CuAuAl2Se4 [I-4], at 2 GPa by HSEsol → calculated direct band gap 1.790 eV
V6SnGe [Pm-3] by SevenNet-0 (machine-learned potential) (remark: without LO-TO splitting) → ω_max(Γ) 224 1/cm
VNbO4 [P21/m], applied [001]–[100] shear of +6.75% by HSE06 → magnetic moment per atom 0.33 μ_B/atom
Mn3Ta5 [P4/mmm] by LDA → calculated band gap 0.00 eV
MoSn2S2Se4 [P3m1], at 4.5 GPa by rev-vdW-DF2 → near-Fermi-level density of states (DOS, window half-width ≈ 0.2 eV) 0.206 states/eV per atom
LaGaAsBi [C2221], at p = 1 GPa by PBEsol → near-Fermi-level density of states (DOS, window half-width ≈ 0.2 eV) 0.091 states/eV per atom
Ti2As [Pnma] by r2SCAN+rVV10 → near-Fermi-level density of states (DOS, window half-width ≈ 0.4 eV) 0.771 states/eV per atom
Cs2Rb2KCuBi2 [R-3m] by MACE-MPA-0 (machine-learned potential) → lowest q = 0 optical phonon frequency ν_opt (minus sign if imaginary) 23.37 1/cm
MnAg3 [I4/mmm], same cell size and shape as MnPd3 by PBEsol → mean nearest-neighbor separation 2.717 Å, average nearest-neighbor distance at the 12-coordinate Ag site 2.729 Å
ZnSiN2 [R3m] by PBEsol → bulk modulus B 185 GPa
Pb3ZnSTe3 [R3m] by PET-OMat-S (machine-learned potential) → lowest q = 0 optical phonon frequency ν_opt (minus sign if imaginary) 14.54 1/cm
SrGeBr6 [Fm-3m] by evGW0@r2SCAN → calculated direct band gap 3.020 eV
Fe3Co3Pt2 [Fmmm], -2.25% biaxial strain in the (010) plane by PBEsol → magnetic moment per atom 1.67 μ_B/atom
Lu3Si7 [Cmmm] by PBEsol → elastic-constant Debye temperature TD 391.9 K
Pt5Cu [P-62m] by EAM (force field) → G_VRH 62.48 GPa, VRH-averaged elastic modulus E 173.0 GPa, elastic constant C11 384.6 GPa, elastic constant C12 237.0 GPa, elastic constant C13 182.7 GPa, elastic constant C33 302.5 GPa
HfPdGa [P-62m] by AM05 → calculated band gap 0.00 eV
MgCoNi2B [P4/mmm] by r2SCAN → lattice parameter along the a axis 3.817 Å, length of lattice vector c 3.785 Å, volumetric mass density 6.366 g/cc, mean nearest-neighbor separation 2.058 Å
SrCuO2 [Cmmm] by MACE-MPA-0 (machine-learned potential) → atomic volume 14.6 Å³ per atom
Ge4Si7C [P3m1], (0001) in-plane biaxial strain of -0.75% by LDA → atomic volume 18.6 Å³ per atom
Ag4HgGe2O7 [Cc] by MACE-MPA-0+D3(BJ) (machine-learned potential) → atomic volume 14.9 Å³ per atom
VCo3 [I4/mmm] by r2SCAN (remark: doubtful) → volumetric mass density 8.482 g/cc, mean nearest-neighbor separation 2.493 Å, lattice parameter along the a axis 3.525 Å, length of lattice vector c 7.175 Å, average nearest-neighbor distance at the 12-coordinate Co site 2.507 Å
Cu3Ag [I4/mmm] by HSE06 → near-Fermi-level density of states (DOS, window half-width ≈ 0.2 eV) 0.216 states/eV per atom, average Fermi velocity 14.23 10⁵ m/s
Mn6S4SeTe [Cm], on the lattice of Cd6S4SeTe by PBEsol → magnetic moment per atom 2.49 μ_B/atom
Xe [P63/mmc], at p = 1.5 GPa by BEEF-vdW → elastic constant C33 17.02 GPa, elastic constant C44 3.05 GPa, Hill-averaged Poisson ratio 0.332
Y2S2Te [P-3m1] by HSE06 → CBM effective mass 0.58 m_e
V2TiReS8 [Pmm2], Pmm2 ordering, 0% unlike pairs by PET-OMat-S (machine-learned potential) (remark: doubtful: it includes the strain energy of another functional's geometry) → relative energy vs. the Pmm2 ordering with 57% heteroatomic pairs -10.72 meV atom⁻¹
CsScSe2 [C2/c] by PBEsol → shear sound speed (polycrystalline) 1.293 km/s, elastic-constant Debye temperature TD 130.2 K
CrZr2NbN4 [I-4m2], ferromagnetic (110) sheets with alternating magnetization by PBEsol → volumetric mass density 7.366 g/cc, mean nearest-neighbor separation 2.153 Å
rock-salt ZnTe [Fm-3m] by PBEsol → E_f -0.17 eV per atom [experimental value: ZnTe (F-43m): formation enthalpy -28.5 kcal/mol (298 K)]
Ti4WMn5 [P4/mmm] by WC → near-Fermi-level density of states (DOS, window half-width ≈ 0.2 eV) 0.881 states/eV per atom, spin polarization P close to the Fermi level -28.14 %, largest local spin magnetic moment μ_spin 0.839 μ_B
VTe2 [Pa-3] by r2SCAN → largest local spin magnetic moment μ_spin 2.552 μ_B
Pb2Mg2SSe3 [P4mm], -1.5% biaxial strain in the (110) plane by LDA → CBM effective mass 0.21 m_e